Calculated properties

the mean of r2SCAN and BEEF-vdW gives O_ads on Ru(0001) covered with one monolayer of Pt and then dosed with 30 L of O2 at 400 K a differential O adsorption energy at the final coverage of -0.368 eV and a mean ΔE_ads per adsorbed O atom of -0.309 eV. the mean of r2SCAN and BEEF-vdW predicts that oxygen on Ru(0001), after 30 L of O2 at 200 K has a differential O adsorption energy at the final coverage of -1.43 eV and a mean ΔE_ads per adsorbed O atom of -2.30 eV.